* Hf4Zr3Mn in Pmm2: PBE longest Hf–X distance (X = first-shell neighbor) 3.240 angstrom
* monoclinic Hf₂Ti₃NbN₆ (hafnium titanium niobium nitride) in C2/m, under biaxial strain of +2% in the (001) plane: r2SCAN longest Hf–X distance (X = first-shell neighbor) 2.248 angstrom, strain perpendicular to the (001) plane -1.012 %
* orthorhombic HfCrN (hafnium chromium nitride) in Cmmm: PBE longest Hf–X distance (X = first-shell neighbor) 2.224 angstrom
* orthorhombic LiHfZr₂ intermetallic in Pmm2, under 6 GPa: PBEsol longest Hf–X distance (X = first-shell neighbor) 3.117 angstrom, volumetric strain -7.084 %
* monoclinic ordered Hf₀.₅Ti₀.₅N in C2, under biaxial strain of +2.4% in the (001) plane: PBEsol longest Hf–X distance (X = first-shell neighbor) 2.252 angstrom, strain perpendicular to the (001) plane -1.804 %
* monoclinic Hf₂Zr₃VN₆ (hafnium zirconium vanadium nitride) in C2, ε_[010] = -1.5%, uniaxial: r2SCAN longest Hf–X distance (X = first-shell neighbor) 2.251 angstrom, average lateral strain 0.429 %
* HfZr2CN2 in C2/m, +0.5% biaxial strain in the (001) plane: PBEsol longest Hf–X distance (X = first-shell neighbor) 2.305 angstrom, strain perpendicular to the (001) plane -0.334 %
* Sr2HfTiO6 in Amm2, -3% biaxial strain in the (001) plane: PBE longest Hf–X distance (X = first-shell neighbor) 2.075 angstrom, strain perpendicular to the (001) plane 2.376 %
* monoclinic HfSn₃O₈ (hafnium tin oxide) in C2/m, under biaxial strain of +0.8% in the (001) plane: PBEsol longest Hf–X distance (X = first-shell neighbor) 2.078 angstrom, strain perpendicular to the (001) plane -1.018 %
* orthorhombic ordered Hf₀.₅Ti₀.₅Si in Pmc2₁, under biaxial strain of +1.5% in the (001) plane: LDA longest Hf–X distance (X = first-shell neighbor) 2.882 angstrom, strain perpendicular to the (001) plane -1.256 %
* monoclinic ordered Hf₀.₅Zr₀.₅O₂ in C2/m, under biaxial strain of -1% in the (010) plane: PBE longest Hf–X distance (X = first-shell neighbor) 2.210 angstrom, strain perpendicular to the (010) plane 0.925 %
* m-HfO₂, ε_[010] = +2.4%, uniaxial: PBE longest Hf–X distance (X = first-shell neighbor) 2.292 angstrom, average lateral strain -0.925 %
* orthorhombic HfCo₅NiGe₆ (hafnium cobalt nickel germanide) in Cmm2: r2SCAN (remark: doubtful: the run may have ended in a false, metastable or unconverged electronic or spin state) longest Hf–X distance (X = first-shell neighbor) 3.204 angstrom
* monoclinic HfZrN (hafnium zirconium nitride) in Pm: r2SCAN longest Hf–X distance (X = first-shell neighbor) 2.240 angstrom
* orthorhombic Hf₂Ti₅N₇ (hafnium titanium nitride) in Immm, under biaxial strain of -3.6% in the (001) plane: PBEsol longest Hf–X distance (X = first-shell neighbor) 2.247 angstrom, strain perpendicular to the (001) plane 2.622 %
* orthorhombic ordered Hf₀.₂₅Zr₀.₂₅Ti₀.₅O₂ in Pmm2: PBEsol longest Hf–X distance (X = first-shell neighbor) 2.012 angstrom
* monoclinic HfSnO₄ (hafnium tin oxide) in P2₁/m, under biaxial strain of -1% in the (010) plane: PBEsol longest Hf–X distance (X = first-shell neighbor) 2.345 angstrom, strain perpendicular to the (010) plane 0.797 %
* orthorhombic ordered Hf₀.₂₅Zr₀.₅Ti₀.₂₅O₂ in Cmm2, under biaxial strain of +0.8% in the (001) plane: PBE longest Hf–X distance (X = first-shell neighbor) 2.125 angstrom, strain perpendicular to the (001) plane -0.470 %
* orthorhombic Hf₄CN₃ in Pmmm, ε_[001] = -1.2%, uniaxial: PBE longest Hf–X distance (X = first-shell neighbor) 2.297 angstrom, average lateral strain 0.294 %
* monoclinic Hf₃NbS₈ (hafnium niobium sulfide) in P2/m, ε_[010] = +1.5%, uniaxial: r2SCAN+D3(BJ) longest Hf–X distance (X = first-shell neighbor) 2.542 angstrom, average lateral strain -0.268 %
* Hf2ZrV in Imm2, -1% biaxial strain in the (001) plane: PBE longest Hf–X distance (X = first-shell neighbor) 3.453 angstrom, strain perpendicular to the (001) plane 1.372 %
* HfWO5 in Pmn21: PBEsol longest Hf–X distance (X = first-shell neighbor) 2.111 angstrom
* monoclinic HfGe₂SiO₈ in Pm, under biaxial strain of -0.8% in the (001) plane: PBEsol longest Hf–X distance (X = first-shell neighbor) 2.102 angstrom, strain perpendicular to the (001) plane 0.874 %
* orthorhombic HfSn₂SiO₈ in Pmmm, under biaxial strain of -1% in the (001) plane: r2SCAN longest Hf–X distance (X = first-shell neighbor) 2.024 angstrom, strain perpendicular to the (001) plane 0.338 %